DFT results

Task: estimate the HSE06 + Boltzmann transport with a constant relaxation time result for Ru2SrP2 (#139) (structure optimized with r2SCAN) (remark: the same calculation in r2SCAN missed its lab check on Hall coefficients for a constant mean free path).
Answer: weak-field ordinary Hall coefficient at 295 K with the magnetic field along the a axis 4.58 ×10⁻¹⁰ m³/C, low-field ordinary RH (295 K, H ∥ c) -9.51 ×10⁻¹⁰ m³/C and ordinary RH at 295 K (low-field limit, directional average, negative if electron-like) -0.119 ×10⁻¹⁰ m³/C

Q: What does transition-state theory on HSE06-D3(BJ)//r2SCAN+rVV10 give for the reaction Ge2H6(g) → GeH3* + GeH3* (dissociative adsorption) at the two atoms of the upper terrace's last dimer (bare Si and bare Si) on otherwise H-covered Si(001)-2×1 with rebonded SB steps (4.73 nm² cell) (remark: r2SCAN+rVV10 missed its lab check on barriers)?
A: The log10 of the rate constant in s⁻¹ from the adsorbed state at 800 °C is 10.0 and the log10 of the rate constant in s⁻¹ from the adsorbed state at 1000 °C is 10.4.